Computed values

amorphous phase of In-Ga-Zn-O with 4:1:1 cation stoichiometry, O atom (neighbours Ga at 1.79 Å (which has 4 O), Zn at 1.90 Å (4 O), In at 2.06 Å (6 O)), defect-free, quenched sample 1, 1 eV broadening, energy scale calibrated to ZnO's measured peak
functional: r2SCAN with half a core hole
remark: not checked against measurements; a learned potential made the glass
peak cross-section of the O K-edge absorption (1st of 3 peaks): 1.04 Mb
peak cross-section of the O K-edge absorption (2nd of 3 peaks): 1.05 Mb
peak cross-section of the O K-edge absorption (3rd of 3 peaks): 0.48 Mb

a-InGaZnO4 at a low density of 5.24 g/cm³, O atom (of a hydroxyl; neighbours In at 2.22 Å (which has 5 O), In at 2.25 Å (6 O), In at 2.30 Å (5 O); H at 0.969 Å; 0.97 Å from the defect) at interstitial H (charge +1; as a hydroxyl; nearest metals In at 2.6 Å, In at 2.7 Å, In at 2.7 Å, Zn at 2.7 Å and Zn at 3.6 Å), 1 eV broadening, energy scale calibrated to ZnO's measured peak
functional: r2SCAN with half a core hole
remark: not checked against measurements; a learned potential made the glass
peak cross-section of the O K-edge absorption (1st of 3 peaks): 0.98 Mb
peak cross-section of the O K-edge absorption (2nd of 3 peaks): 1.03 Mb
peak cross-section of the O K-edge absorption (3rd of 3 peaks): 0.55 Mb

amorphous oxide of In and Zn in the atomic ratio 1:1, mean spectrum of 8 random O atoms, defect-free, quenched sample 3, 1 eV broadening, energy scale calibrated to ZnO's measured peak
functional: r2SCAN with a full core hole
remark: not checked against measurements; a learned potential made the glass
peak cross-section of the O K-edge absorption (1st of 2 peaks): 0.99 Mb
peak cross-section of the O K-edge absorption (2nd of 2 peaks): 0.83 Mb

amorphous oxide of In and Ga in the atomic ratio 3:1, O atom (neighbours In at 2.09 Å (which has 6 O), In at 2.12 Å (6 O), In at 2.18 Å (6 O), In at 2.31 Å (5 O)), defect-free, quenched sample 1, 1 eV broadening, energy scale calibrated to ZnO's measured peak
functional: LAK with a full core hole on r2SCAN geometries
remark: not checked against measurements; a learned potential made the glass
peak cross-section of the O K-edge absorption (1st of 2 peaks): 1.22 Mb
peak cross-section of the O K-edge absorption (2nd of 2 peaks): 0.88 Mb

amorphous phase of In-Ga-Zn-O with 2:1:1 cation stoichiometry, mean spectrum of 8 random O atoms, defect-free, quenched sample 4, 1 eV broadening, energy scale calibrated to ZnO's measured peak
functional: r2SCAN with half a core hole
remark: not checked against measurements; a learned potential made the glass
peak cross-section of the O K-edge absorption (1st of 3 peaks): 0.89 Mb
peak cross-section of the O K-edge absorption (2nd of 3 peaks): 0.80 Mb
peak cross-section of the O K-edge absorption (3rd of 3 peaks): 0.88 Mb

amorphous phase of In-Ga-Zn-O with 1:2:1 cation stoichiometry, O atom (neighbours Ga at 1.85 Å (which has 5 O), Ga at 1.86 Å (4 O), Zn at 1.90 Å (4 O)), defect-free, quenched sample 4, 1 eV broadening, energy scale calibrated to ZnO's measured peak
functional: r2SCAN with a full core hole
remark: not checked against measurements; a learned potential made the glass
peak cross-section of the O K-edge absorption (1st of 2 peaks): 1.14 Mb
peak cross-section of the O K-edge absorption (2nd of 2 peaks): 0.71 Mb

amorphous In-Ga-Zn oxide (In:Ga:Zn = 10:1:1), O atom (of a hydroxyl; neighbours Zn at 2.08 Å (which has 4 O), In at 2.18 Å (5 O), In at 2.35 Å (6 O); H at 0.985 Å; 0.99 Å from the defect) at interstitial H (charge +1; as a hydroxyl; nearest metals In at 2.5 Å, In at 2.7 Å, Zn at 2.7 Å, In at 2.9 Å and In at 3.1 Å), 1 eV broadening, energy scale calibrated to ZnO's measured peak
functional: r2SCAN with a full core hole
remark: not checked against measurements; a learned potential made the glass
peak cross-section of the O K-edge absorption (1st of 2 peaks): 1.63 Mb
peak cross-section of the O K-edge absorption (2nd of 2 peaks): 0.68 Mb

amorphous phase of In-Ga-Zn-O with 3:1:2 cation stoichiometry, O atom (neighbours Ga at 1.95 Å (which has 5 O), In at 2.05 Å (5 O), In at 2.15 Å (6 O), In at 2.35 Å (4 O); 2.9 Å from the defect) at an O vacancy (charge 0; the missing O was bonded to 3 In and 1 Zn; nearest metals Zn at 1.6 Å, In at 1.9 Å, In at 2.5 Å, In at 2.9 Å and In at 3.1 Å), 1 eV broadening, energy scale calibrated to ZnO's measured peak
functional: r2SCAN with half a core hole
remark: not checked against measurements; a learned potential made the glass; it may ionize in a larger cell
peak cross-section of the O K-edge absorption (1st of 3 peaks): 0.86 Mb
peak cross-section of the O K-edge absorption (2nd of 3 peaks): 1.00 Mb
peak cross-section of the O K-edge absorption (3rd of 3 peaks): 0.90 Mb

amorphous phase of In-Ga-Zn-O with 5:1:3 cation stoichiometry, O atom (neighbours Ga at 1.82 Å (which has 4 O), Ga at 1.83 Å (4 O), Zn at 2.05 Å (5 O)), defect-free, quenched sample 2, 1 eV broadening, energy scale calibrated to ZnO's measured peak
functional: r2SCAN with a full core hole
remark: not checked against measurements; a learned potential made the glass
peak cross-section of the O K-edge absorption (the only peak): 1.40 Mb

amorphous phase of In-Ga-Zn-O with 1:3:6 cation stoichiometry, O atom (neighbours Ga at 1.87 Å (which has 4 O), Zn at 1.96 Å (4 O), In at 2.17 Å (6 O), Zn at 2.24 Å (5 O)), defect-free, quenched sample 3, 1 eV broadening, energy scale calibrated to ZnO's measured peak
functional: LAK with a full core hole on r2SCAN geometries
remark: not checked against measurements; a learned potential made the glass
peak cross-section of the O K-edge absorption (1st of 2 peaks): 1.14 Mb
peak cross-section of the O K-edge absorption (2nd of 2 peaks): 0.82 Mb

amorphous In-Ga-Zn oxide (In:Ga:Zn = 4:2:3), O atom (neighbours Ga at 1.82 Å (which has 4 O), Zn at 2.01 Å (5 O), In at 2.03 Å (5 O)), defect-free, quenched sample 4, 1 eV broadening, energy scale calibrated to ZnO's measured peak
functional: r2SCAN with half a core hole
remark: not checked against measurements; a learned potential made the glass
peak cross-section of the O K-edge absorption (1st of 2 peaks): 1.11 Mb
peak cross-section of the O K-edge absorption (2nd of 2 peaks): 0.63 Mb

amorphous In-Ga-Zn oxide (In:Ga:Zn = 1:1:2), O atom (neighbours Zn at 1.83 Å (which has 4 O), Zn at 1.91 Å (4 O), Zn at 1.92 Å (4 O)), defect-free, quenched sample 1, 1 eV broadening, energy scale calibrated to ZnO's measured peak
functional: r2SCAN with a full core hole
remark: not checked against measurements; a learned potential made the glass
peak cross-section of the O K-edge absorption (1st of 4 peaks): 0.78 Mb
peak cross-section of the O K-edge absorption (2nd of 4 peaks): 0.92 Mb
peak cross-section of the O K-edge absorption (3rd of 4 peaks): 0.76 Mb
peak cross-section of the O K-edge absorption (4th of 4 peaks): 0.48 Mb

amorphous In2O3, O atom (neighbours In at 2.04 Å (which has 5 O), In at 2.05 Å (5 O), In at 2.14 Å (5 O)), defect-free, quenched sample 2, 1 eV broadening, energy scale calibrated to ZnO's measured peak
functional: LAK with a full core hole on r2SCAN geometries
remark: not checked against measurements; a learned potential made the glass
peak cross-section of the O K-edge absorption (1st of 3 peaks): 1.01 Mb
peak cross-section of the O K-edge absorption (2nd of 3 peaks): 0.77 Mb
peak cross-section of the O K-edge absorption (3rd of 3 peaks): 0.54 Mb

amorphous phase of In-Ga-Zn-O with 2:1:2 cation stoichiometry, O atom (neighbours In at 2.09 Å (which has 5 O), In at 2.15 Å (6 O), In at 2.24 Å (6 O)), defect-free, quenched sample 3, 1 eV broadening, energy scale calibrated to ZnO's measured peak
functional: r2SCAN with a full core hole
remark: not checked against measurements; a learned potential made the glass
peak cross-section of the O K-edge absorption (1st of 2 peaks): 0.72 Mb
peak cross-section of the O K-edge absorption (2nd of 2 peaks): 1.13 Mb

amorphous oxide of In and Zn in the atomic ratio 1:3, O atom (of a hydroxyl; neighbours Zn at 1.98 Å (which has 4 O), Zn at 2.05 Å (4 O), Zn at 2.21 Å (4 O); H at 0.969 Å; 0.97 Å from the defect) at interstitial H (charge +1; as a hydroxyl; nearest metals Zn at 2.4 Å, Zn at 2.4 Å, Zn at 2.5 Å, Zn at 2.9 Å and Zn at 2.9 Å), 1 eV broadening, energy scale calibrated to ZnO's measured peak
functional: LAK with a full core hole on r2SCAN geometries
remark: not checked against measurements; a learned potential made the glass
peak cross-section of the O K-edge absorption (1st of 2 peaks): 1.34 Mb
peak cross-section of the O K-edge absorption (2nd of 2 peaks): 0.99 Mb

amorphous oxide of In and Ga in the atomic ratio 1:1, O atom (neighbours Ga at 1.87 Å (which has 4 O), Ga at 1.89 Å (5 O), In at 2.02 Å (5 O)), defect-free, quenched sample 3, 1 eV broadening, energy scale calibrated to ZnO's measured peak
functional: LAK with a full core hole on r2SCAN geometries
remark: not checked against measurements; a learned potential made the glass
peak cross-section of the O K-edge absorption (1st of 5 peaks): 0.91 Mb
peak cross-section of the O K-edge absorption (2nd of 5 peaks): 0.93 Mb
peak cross-section of the O K-edge absorption (3rd of 5 peaks): 0.73 Mb
peak cross-section of the O K-edge absorption (4th of 5 peaks): 0.36 Mb
peak cross-section of the O K-edge absorption (5th of 5 peaks): 0.38 Mb

amorphous In-Ga-Zn oxide (In:Ga:Zn = 1:1:4), O atom (neighbours Ga at 1.82 Å (which has 4 O), Zn at 1.88 Å (4 O), In at 2.21 Å (6 O)), defect-free, quenched sample 2, 1 eV broadening, energy scale calibrated to ZnO's measured peak
functional: LAK with a full core hole on r2SCAN geometries
remark: not checked against measurements; a learned potential made the glass
peak cross-section of the O K-edge absorption (1st of 2 peaks): 1.14 Mb
peak cross-section of the O K-edge absorption (2nd of 2 peaks): 0.40 Mb

amorphous phase of In-Ga-Zn-O with 1:3:2 cation stoichiometry, O atom (neighbours Ga at 1.82 Å (which has 4 O), Zn at 2.03 Å (4 O), In at 2.13 Å (5 O), Zn at 2.37 Å (5 O)), defect-free, quenched sample 4, rearranged to a lower form, 1 eV broadening, energy scale calibrated to ZnO's measured peak
functional: LAK with a full core hole on r2SCAN geometries
remark: not checked against measurements; a learned potential made the glass
peak cross-section of the O K-edge absorption (1st of 3 peaks): 1.12 Mb
peak cross-section of the O K-edge absorption (2nd of 3 peaks): 0.89 Mb
peak cross-section of the O K-edge absorption (3rd of 3 peaks): 0.65 Mb